Simulation summary

crystal & space group & method & result \\
\hline
Ra5Cl2F8 & R3m & r2SCAN meta-GGA & theoretical density 6.54 g cm⁻³; decomposition energy ΔEd (compound minus competing phases) 68 meV per atom; E_coh per atom 4.90 eV atom⁻¹ \\
LiRb₄SiO₄ & I4̄, tetragonal & DFT (PBE) & theoretical density 1.91 g cm⁻³; decomposition energy ΔEd (compound minus competing phases) 62 meV per atom; E_coh per atom 3.97 eV atom⁻¹; density of states at the Fermi level 0.14 per eV per atom \\
TaTl₃S₄ & I4̄3m, cubic & r²SCAN+rVV10 & theoretical density 6.84 g cm⁻³; E_coh per atom 4.25 eV atom⁻¹ \\
Ga₃Pt₂ & P3̄m1, trigonal & r2SCAN meta-GGA & theoretical density 12.17 g cm⁻³; decomposition energy ΔEd (compound minus competing phases) 20 meV per atom; E_coh per atom 4.62 eV atom⁻¹; density of states at the Fermi level 0.25 per eV per atom \\